Hf3Ta3Ir10 (P2/m)
functional: DFT-HSE06
remark: doubtful: it includes the strain energy of another functional's geometry
Hf3Ir5–Ta3Ir5 mixing energy (Pbam endmembers as reference): 0.845 meV per atom